{"formula": "substitutional Sn on an Ga site near the amorphous HfO2/amorphous InGa3Zn2O8 interface", "case": "z = 1.2 Å into amorphous InGa3Zn2O8, with z = 0 at interface 1", "xc": "TASK", "remark": "one site in one model; shallow levels aren't counted; includes a wider rearrangement of the stack", "stable charge state across the a-InGa3Zn2O8 band gap [e]": 1}
{"formula": "non-crystalline Al2SiO5", "case": "reaction Al-O + HBr → Al-Br + H-O of one molecule with one Al-O bond, minimum over the sampled bonds of this type", "xc": "r²SCAN+rVV10", "remark": "barely checked against measurements; a learned potential made the glass; probably about 0.2 eV too low, to judge by coupled cluster on molecules; the search is unsure in glasses with a metal; the molecule may have easier ways to react", "reaction barrier measured from the free molecule and the empty glass [eV]": -0.21}
{"formula": "amorphous In-Zn oxide (In:Zn = 5:1)", "case": "O atom (bonded to 4 In; 3.54 Å from the defect) at an O vacancy with one H 3.4 Å away (charge -1; as H on metal; the missing O was bonded to 3 In and 1 Zn; the metals nearest to the vacant site are In at 1.7 Å, In at 2.0 Å, In at 2.4 Å, In at 2.5 Å and Zn at 3.7 Å)", "xc": "r2SCAN meta-GGA", "remark": "not checked against measurements; a learned potential made the glass; the structure isn't a minimum in HSE06; it may ionize in a larger cell; metals trap two of the electrons, and in HSE06 such forms are almost never as stable as charge +1; without the cell's charged background, about 0.2 eV higher per unit of positive charge; with the core hole its sign may differ", "O 1s BE shift (initial state only) vs. mean O BE of the defect-free film [eV]": 0.01, "initial-state oxygen 1s core-electron binding energy minus that of the same atom without the defect [eV]": 0.05}
{"formula": "diamond-cubic Ge", "sg": "Fd-3m", "case": "S on Ge's site next to S on Ge's site, at the measured lattice, charge +2, D3d symmetry, atom: the other of the defect's two S, with 3 Ge as neighbours", "xc": "r2SCAN meta-GGA", "highest single-atom vibrational wavenumber with all other atoms frozen [cm⁻¹]": 269, "ν̃_E (intermediate-stiffness axis, all other atoms fixed) [cm⁻¹]": 269, "lowest vibrational wavenumber from the single-atom partial Hessian (all other atoms frozen) [cm⁻¹]": 193}
{"formula": "atomic H adsorbed on Si-terminated tetragonal MoSi2(112) precovered with 2.4 (CH3)3CN per nm²", "case": "1.65 nm² cell", "xc": "rev-vdW-DF2", "shortest H–Si bond length between adsorbate and surface [Å]": 1.52}
{"formula": "low quartz (silicon dioxide)", "case": "(Al_Si + B_Si) complex, global-minimum configuration found for each charge state", "xc": "HSE06 hybrid DFT", "remark": "the supercell may bias an open shell's anisotropy; not checked against measurements", "∂E^f/∂ε_biax, (001) plane, tensile ε > 0, q = -1, E_F = VBM [meV/%]": -1, "strain derivative of the defect formation energy for uniaxial stress along [100] (tensile strain positive), charge state -1, E_F at the VBM, minimum over defect orientations [meV/%]": -33, "max. dE_f/dε over orientations (uniaxial stress ∥ [100], tensile ε > 0, q = -1, E_F = E_VBM) [meV/%]": 32}
{"formula": "orthorhombic Si2N2O (disilicon dinitride oxide)", "sg": "Cmc2_1, orthorhombic", "case": "Ni_Si, net magnetization 5 μB (q = +1), 4 μB (q = 0)", "xc": "HISS", "remark": "the spin is unsure; such values missed their lab check", "vertical transition energy for radiative electron capture, initial charge state +1 [eV]": 5.46, "vertical photoionisation energy for hole release from charge state +1 [eV]": 1.97}
{"formula": "amorphous gallium-zinc oxide (2:1 Ga:Zn)", "case": "O atom (bonded to 2 Ga and 2 Zn; 3.77 Å from the defect) at an O vacancy (charge +2; the missing O was bonded to 2 Ga and 1 Zn; nearest metals Zn at 1.9 Å, Ga at 1.9 Å, Ga at 3.0 Å, Zn at 3.3 Å and Ga at 3.5 Å)", "xc": "HSE06 on r²SCAN geometries", "remark": "such values missed their lab check; a learned potential made the glass", "¹⁷O QCC (C_Q) [MHz]": -2.45}